First-principles data

cubic Y$_{2}$O$_{3}$, Ca$_{\mathrm{Y}}$–Hf$_{\mathrm{Y}}$ pair, charge -1, spin 1/2, on the Y site with 6 O at a mean 2.28 Å and the Y site with 6 O at a mean 2.28 Å, about C1 symmetry, nucleus: Y with 6 O at 2.24 to 2.38 Å, 3.79 Å from the atom with the most spin by HSE06 hybrid DFT -> net spin on the atom (in its Voronoi cell) 0.129 electrons, net s spin on the atom (in its PAW sphere) 0.005 electrons, net p spin on the atom (in its PAW sphere) 0.019 electrons, net d spin on the atom (in its PAW sphere) 0.060 electrons, net f spin on the atom (in its PAW sphere) 0.004 electrons
Si(100)-(2×1):H with one H bonded to each Si of every dimer, band of the N-C stretch of CH2 bonded to C and N (mixed with the C-C stretch of CH3 bonded to C; the lower in wavenumber of 2 such; one mode per cell) at the reacting site after the step Si-H* + Hf(NEt2)4 → Si-Hf(NEt2)3* + HNEt2, A$_{cell}$ = 1.2 nm² by rev-vdW-DF2 (remark: the product may have lower forms) -> mean length of the stretching bonds 1.466 Å
HfZrO4 [Pc], N on O's site next to Y on Hf's site, polar orthorhombic phase, Hf and Zr in alternate (001) planes, charge +3, spin 1/2, on the O site with 2 Hf and 1 Zr at a mean 2.11 Å, about C1 symmetry, nucleus: Y with 7 O at 2.09 to 2.77 Å and 1 N at 2.34 Å, part of the defect, 2.34 Å from the atom with the most spin by r2SCAN on HSE06 geometries -> net spin on the atom (in its Voronoi cell) 0.021 electrons
GaF$_{3}$ (01$\bar{1}$2) with one GaF$_{3}$ unit added, ligand transfer F* + SiCl2(CH3)2 → Cl* + SiFCl(CH3)2, which hands Cl to the added Ga atom (originally bonded to 6 F), A = 2.01 nm² per surface cell by RPBE//r2SCAN+rVV10 (remark: not checked against measurements) -> adsorption energy before reaction (negative if bound) 0.30 eV, reaction energy (from the separated reactants to the adsorbed products, before desorption) 0.80 eV, reaction energy (from the separated reactants to the separated products, in the surface's lowest form found) -0.74 eV
amorphous In-Zn-O with In:Zn = 1:5, O atom (bonded to 4 Zn; 2.77 Å from the defect) at an O vacancy (charge 0; the missing O was bonded to 4 Zn; nearest metals Zn at 1.7 Å, Zn at 1.8 Å, Zn at 1.9 Å, Zn at 2.1 Å and Zn at 3.2 Å) by HSE06 on r2SCAN geometries (remark: such values missed their lab check; a learned potential made the glass; it may ionize in a larger cell) -> quadrupole coupling C_Q of ¹⁷O -2.14 MHz
hydroxylated ZnO (wurtzite) (0001), 5.6 bridging OH/nm^2, reaction O-In(acac)2* + H2O → O-In(OH)(acac)* + Hacac (co-reactant's ligand exchange; following O-H* + In(acac)3 → O-In(acac)2* + Hacac; the grafted In is bonded to one O and one OH of the surface), lateral cell area of 1.08 nm² by transition-state theory on rev-vdW-DF2//r2SCAN+rVV10 (remark: r2SCAN+rVV10 missed its lab check on barriers; a lower path may exist; the polar slab has an unscreened field; the products lie above the transition state) -> log10 of the rate of crossing the barrier in s⁻¹ (from the gas at 1 Torr, per free site, 200 °C) 2.7, log10 of the rate of crossing the barrier in s⁻¹ (from the gas at 1 Torr, per free site, 300 °C) 2.5, log10 of the rate of crossing the barrier in s⁻¹ (from the gas at 1 Torr, per free site, 400 °C) 2.4, log10 of the rate constant of crossing the barrier in s⁻¹ (from an intermediate, 100 °C) 1.9, log10 of the rate constant of crossing the barrier in s⁻¹ (from an intermediate, 200 °C) 4.3, log10 of the rate constant of crossing the barrier in s⁻¹ (from an intermediate, 300 °C) 5.9
interstitial F in an amorphous HfO$_{2}$/amorphous SiO$_{2}$ stack between TiN(001) electrodes with 1.7 extra O per nm², 11.1 Å from the electrode's outer plane at interface 1 (with the amorphous HfO2) and 1.1 Å from the boundary between the oxides, in the amorphous HfO2, 8.6×10¹³ per cm² by LAK (remark: one site in one model) -> number of Bader electrons that the electrode gains from the defect -0.52, Bader charge of the F atom -0.78 e
adsorbed SiHCl$_{3}$ on Si-terminated Mo$_{3}$Si(110) carrying 14.8 pre-adsorbed F per nm², lateral cell area: 1.35 nm² by RPBE//rev-vdW-DF2 (remark: the same calculation in rev-vdW-DF2 missed its lab check on clean surfaces; the surface itself rearranges; the layer rearranges into a lower form than its reference; may include a further rebuilding of the surface) -> adsorption energy (negative if bound) 0.18 eV
the reaction Cu(hfac)(cod)* → Cu(cyclo[CH2CH2CHCHCH2CHCHCH])(hfac)* + H* on Al-terminated θ-CuAl2(001) precovered with 15.9 Al per nm², 1.83 nm² cell, cod: 1,5-cyclooctadiene, hfac: hexafluoroacetylacetonate by rev-vdW-DF2 -> C-H distance in the transition state (breaking bond) 1.87 Å, magnitude of the transition state's imaginary frequency (rigid slab) 624 cm-1, zero-point correction to the forward barrier -0.22 eV
IrO2 [P42/mnm], Cr migration by the vacancy mechanism, on Ir's site, paired with a vacancy of Ir, rich limits set by the pure elements or spontaneous vacancies, ignoring other compounds by r2SCAN meta-GGA (remark: this method missed its lab check; diffusion in real samples may be far faster) -> activation energy of diffusion with equilibrium vacancies (Ir-rich) 8.65 eV, activation energy of diffusion with equilibrium vacancies (O-rich) 5.79 eV
clean Ta(110), ordered monolayer of the phosphonic acid C6H6F9O3P (R-PO(OH)2 → RPO3H* + ½ H2, R = 1H,1H,2H,2H-perfluorohexyl), packing density 3.26 molecules/nm², 1 per supercell by BEEF-vdW on rev-vdW-DF2 geometries (remark: this kind of calculation missed its lab check; such changes were mostly too negative) -> change in work function on coating -2.16 eV
ZnInGaO$_{4}$ [R3m], Au$_{\mathrm{In}}$, modeled as ordered, q = +2 defects at 1E20/cm³, no phonon scattering by electrons or holes by HSE06 (partly with r2SCAN force constants) + T-matrix and Boltzmann transport (remark: the same calculation in r2SCAN missed its lab check on dopants that give free carriers; the defect's scattering is probably a little low; the change in the bonds probably reaches beyond the atoms calculated; the real, disordered material conducts heat much less well) -> lattice thermal conductivity at 300 K (along c) 15.2 W/(m K)
amorphous SiO2 between TiN(001) electrodes with 1.7 more O per nm², N atom (bonded to 6 Ti at 2.06 to 2.19 Å; 2.0 Å from the defect's centre; 4.2 Å into the electrode from the electrode's other outer plane) at interstitial H (3.2 Å into the electrode from the electrode's outer plane) in a stack by PBEsol ΔSCF on r2SCAN geometries (remark: atoms' shifts narrowly missed their lab check; one small model of the interface) -> core-level N 1s binding energy (from the Fermi level, calibrated to one measured line) 397.28 eV, core-level N 1s binding-energy shift (relative to the mean line inside the electrode without the defect) -0.15 eV, initial-state part of the N 1s shift (relative to the mean line inside the electrode without the defect) -0.05 eV, final-state (screening) part of the N 1s shift (relative to the mean line inside the electrode without the defect) -0.10 eV
Ag interstitial near the amorphous Al$_{2}$O$_{3}$/amorphous InGaZn$_{4}$O$_{7}$ interface, located 0.1 Å inside the amorphous InGaZn$_{4}$O$_{7}$ layer from interface 1, coordinated by 4 O at charge +3 and by 4 O + 1 Zn at charge +1 by HISS (remark: one site in one model; includes a wider rearrangement of the stack; the defect moves or rebonds away from this site; not converged with the cell's size; its depth differs with its charge) -> effective correlation energy U (charge +2) 0.50 eV
HfO2 [Pca21], Si on Hf's site next to Ti on Hf's site, charge +1, spin 1/2, about C1 symmetry, nucleus: Hf with 7 O at 2.08 to 2.25 Å, 3.64 Å from the atom with the most spin by HSE06 hybrid DFT (remark: a lower, rearranged state exists; the electron may be partly the host's own; the isotropic part lacks core polarization) -> principal ¹⁷⁷Hf hyperfine value (smallest in size) -6.48 MHz, principal ¹⁷⁷Hf hyperfine value (middle in size) -6.92 MHz, principal ¹⁷⁷Hf hyperfine value (largest in size) -7.20 MHz
BaZrO$_{3}$ [Pm$\bar{3}$m], cubic perovskite, uniaxial tension along [111], lateral stresses relaxed by r2SCAN meta-GGA (remark: past the first instability in r2SCAN; on a coarse k-mesh that may miss the band edges) -> band gap (at r2SCAN's highest stress) 0.00 eV